When Y substituting for Sc (site 2 of 2) in Sc6As5Te (space group C2/m) (1 in 18) is calculated with r²SCAN, the density of states within about 0.4 eV of the Fermi level is 0.222 states/eV per atom.
When a Ca-for-K substitution in H6 K2 Na1 Rh1 (space group P-3m1, no. 164) (substituted fraction x = 1/12) is calculated with DD-RSH-CAM (remark: doubtful: the k-mesh, or the interpolation on it, may be too coarse), the theoretical widest gap near the Fermi level is 4.600 eV, the theoretical gap between filled and empty levels is 0.773 eV, the net spin moment of the cell is 1 μB and the largest spin moment on one atom is 0.046 μB.
We ran SOGGA on Lu4Se3S (space group Pm-3m) and found that its bulk modulus is 100 GPa.
We ran r2SCAN+SOC on the (001) surface of B12 Zr1 (space group Fm-3m, no. 225) (t_film = 7.4 Å) and found that its density of states within about 0.2 eV of the Fermi level is 0.223 states/eV per atom.
We ran GGA-PBEsol on Cu substituting for Mg (site 2 of 2) in MgTiSiO5 (space group P1) (1 in 4) and found that its net spin moment of the cell is 0.999 μB and its largest spin moment on one atom is 0.600 μB.
When Ge2 La3 Pd1 Pt1 (space group C2/c, no. 15) is calculated with OFR2, the density of states within about 0.4 eV of the Fermi level is 0.796 states/eV per atom.
When a neutral Nb-on-Mo antisite (next to 8 W) in Nb2W4Mo3 (space group P-3m1) (36-atom cell, from the pure elements) is calculated with GGA-PBEsol, the formation energy is -0.08 eV.
When the (010) surface of Ba2 Se3 (space group P-1, no. 2) (t_film = 19.6 Å) is calculated with HISS, the electron affinity is 1.54 eV.
We ran GGA-PBEsol on a neutral Si vacancy defect (site 3 of 5) in Ge1 Si5 (space group P63mc, no. 186) (48-atom supercell) (remark: doubtful: the cell, or its vacuum, may be too small for this result) and found that its mean outward shift of the defect site's first shell of neighbours is 0.178 Å and its largest shift of a host atom is 0.839 Å.
When a Mo-for-W substitution in Al1 Co2 W1 (space group P4/mmm, no. 123) (substituted fraction x = 1/8) is calculated with HSE, the density of states within about 0.4 eV of the Fermi level is 0.229 states/eV per atom.
We ran r²SCAN on a neutral Pt vacancy defect in Pd1 Pt1 Ti1 (space group Pnma, no. 62) (24-atom supercell) and found that its density of states within about 0.4 eV of the Fermi level is 0.656 states/eV per atom.
We ran GGA-PBEsol on the (001) surface of Au3 Pd4 Ta2 (space group C2/m, no. 12) (t_film = 16.3 Å) and found that its surface energy is 1.86 J/m2.
We ran rVV10 on a sheet of NbSe2Cl2 (space group P-1) (2 layers) and found that its theoretical band gap is 0.94 eV.
We ran r²SCAN on Cl2 Nb3 S16 Te6 W9 (space group P3, no. 143) (short dopant–dopant distance) (remark: doubtful: it includes the strain energy of another functional's geometry) and found that its interaction energy of the pair (negative for attraction) is 0.601 eV.
We ran rev-vdW-DF2 on a neutral Si vacancy defect (site 4 of 6) in C1 Ge1 Si6 (space group Pmm2, no. 25) (32-atom supercell) and found that its density of states within about 0.4 eV of the Fermi level is 0.134 states/eV per atom.
When the (0001) surface of Pt3 Sn1 (space group P63/mmc, no. 194) (t_film = 6.9 Å) is calculated with vdW-DF2, the theoretical band gap is 0.00 eV.